Formula & System & Theory & Remark & Result \\
\hline
chromium at the Σ5 (001) twist grain boundary in face-centered cubic rhodium & substitutional at the most compressed Rh site, one solute per 0.72 nm² & r2SCAN & this method missed its lab check & segregation energy from a substitutional site in bulk Rh (negative if bound) 0.00 eV \\
an O vacancy with added H near the interface of amorphous Al2O3 on amorphous In3GaZn2O8 & 1.3 Å into the amorphous Al2O3 from interface 1 & HSE06 & one site in one model; the defect moves or rebonds away from this site; a lower state of another sort isn't counted; a lower structure may be missing; the passivant doesn't stay bonded at the defect; includes a wider rearrangement of the stack; not checked against measurements & passivation reaction energy (negative if exothermic) exchanging atoms with H2 molecules (Fermi level at mid-gap of amorphous In3GaZn2O8) -2.16 eV \\
bare Pt(111) substrate & ordered monolayer of the sulfonic acid C12H26O3S (R-SO3H → RSO3* + ½ H2, R = dodecyl), surface density 3.75 molecules per nm², 1 in each cell & optB88-vdW on rev-vdW-DF2 geometries & not checked against measurements; noisy by about 0.05 eV & work function of the uncoated surface 6.00 eV \\
[As(C2O4)2(OH)2]- (solvent: water) & octahedral, singlet, ligand bound by 4 carboxyl O; ligand, in any protonation state: oxalate & ωB97M-V/SMD//B3LYP-D4 with no outer waters & - & lowest Wiberg bond order from As to the ligand's carboxyl O 0.49; highest Wiberg bond order from As to the ligand's carboxyl O 0.52; Wiberg bond order from As to hydroxide 0.73 \\